DFT results

Pb₂Pt (space group #139) / PBE+D3(BJ) / bulk modulus: 57 GPa